Calculated properties

When 2H-MoSeS [P63mc] is calculated with r2SCAN+rVV10, the ΔE vs. competing phases is 6 meV/atom. We ran r2SCAN+rVV10 on LuOBr [P4/nmm, No. 129] and found that its calculated E_gap is 4.72 eV. When Cs2Cu2SnTe4 [C222] is calculated with hybrid DFT (HSE06), the calculated minimum direct band gap is 0.83 eV. We ran DFT (r2SCAN) on CuLi2N [P-3m1, No. 164] and found that its ΔH_f is -0.34 eV/atom. We ran DFT (r2SCAN) on half-Heusler SnPdHf and found that its ΔH_f is -0.77 eV/atom. When Au2CaCl4 [I4/mcm, No. 140] is calculated with hybrid DFT (HSE06), the calculated E_gap is 3.54 eV. When SnZnLi2 [F-43m, No. 216] is calculated with r2SCAN+rVV10, the magnetization M is 0.00 μB/atom. When Cd4CaGe3 [P4/mmm, No. 123] (non-spin-polarized) is calculated with DFT (r2SCAN), the density ρ is 6.36 g/cm³, the cohesion energy is 2.38 eV/atom and the D(E_F) is 0.245 per eV per atom. When AuPH2 [R32, No. 155] is calculated with r2SCAN+rVV10, the volume per atom is 19.2 Å3/atom. When Hg2LiAsI2 [I-42d, No. 122] is calculated with r2SCAN+rVV10, the m_h* along the heaviest direction is 1.43 mₑ, the energy separation between the highest and second-highest valence bands at the VBM k-point is 0.00 eV, the minimum CB to CB+1 separation ΔE_min around the CBM is 2.69 eV, the minimum splitting between the top two valence bands near the VBM is 0.00 eV, the energy separation between the CBM and the opposite-spin conduction band edge is 0.00 eV and the splitting between the spin-up and spin-down valence band maxima is 0.00 eV. When SbSeCl [C2/m, No. 12] is calculated with r2SCAN+D4, the magnetization M is 0.00 μB/atom. When Al2HgO4 [Fd-3m, No. 227] is calculated with r2SCAN+rVV10, the DOS effective mass of electrons m_de is 0.26 mₑ, the lightest principal electron mass is 0.27 mₑ, the maximum directional electron effective mass is 0.27 mₑ, the splitting between the lowest and next conduction bands at the conduction band minimum is 3.06 eV, the m*_DOS,h is 5.42 mₑ and the lowest hole effective mass in any crystal direction is 1.15 mₑ. When HgK6Te4 [P6_3mc, No. 186] is calculated with r2SCAN+rVV10, the density ρ is 3.65 g/cm³, the ΔE vs. competing phases is -27 meV/atom and the cohesion energy is 2.57 eV/atom. When CoPbKO4 [P2/c, No. 13] is calculated with r2SCAN+rVV10, the volume per atom is 14.7 Å3/atom. We ran DFT (r2SCAN) on NbCa3LiN4 [C2/c, No. 15] and found that its calculated Kane energy E_P of the lowest direct interband transition is 0.02 eV. When K3Nb(O2)4 [I-42m] is calculated with hybrid DFT (HSE06), the calculated E_gap is 4.64 eV.